[SOGGA] NbNi2 [Immm]: formation energy = -0.26 eV/atom
[r2SCAN meta-GGA] YRu2Sb2 [I4/mmm]: formation energy = -0.47 eV/atom
[r2SCAN+SOC] MgHg2Pb2S5 [Imm2]: formation energy = -0.54 eV/atom
[MACE-MPA-0 (machine-learned potential)] Ca2Co3Ag [R-3m]: formation energy = 0.09 eV/atom
[WC] ZrRuGa [P-62m]: formation energy = -0.65 eV/atom
[PET-OMat-S (machine-learned potential)] Pt3Cd [P-6m2]: formation energy = -0.08 eV/atom
[GGA-PBEsol] ordered Hf1.5Ti0.5MoPt [I4mm]: formation energy = -0.61 eV/atom
[r2SCAN meta-GGA] LiAgAl2Te4 [I-42m]: formation energy = -0.63 eV/atom
[PET-OMat-S (machine-learned potential)] IrB [P63/mmc]: formation energy = -0.16 eV/atom
[DFT-LDA] KBrI2 [P63/mmc]: formation energy = -1.04 eV/atom
[GGA-PBEsol] HfZrMoAu [F-43m]: formation energy = -0.28 eV/atom
[r2SCAN+D3(BJ)] NbS2IBr [P-1]: formation energy = -1.06 eV/atom
[DFT-LDA] Na2YBiTeSe3 [Pm] (remark: doubtful: it includes the strain energy of another functional's geometry): formation energy = -1.13 eV/atom
[DFT-LDA] Ba4CoCuAg2N2 [I4/mmm] (remark: doubtful: it includes the strain energy of another functional's geometry): formation energy = -0.42 eV/atom
[AM05+SOC] IrAl2 [Fm-3m]: formation energy = -0.61 eV/atom
[LAK] MgLu3C [Pm-3m]: formation energy = -0.32 eV/atom